First-principles data

crystal & symmetry & system & method & remark & result \\
\hline
stannite Cu2HgSiTe4 & I-42m & W substituting for Hg, 1 in 4 & DFT-LDA & doubtful: the moment doesn't fit the electron count, so bands are partly filled on this k-mesh & total spin moment m_s of the cell 1.616 μ_B; max. atomic spin moment m_s 0.788 μ_B \\
WMo3S4Te4 & Cm & - & r2SCAN+rVV10 & - & calculated largest energy gap near the Fermi level 0.638 eV; calculated HOMO-LUMO gap 0.638 eV \\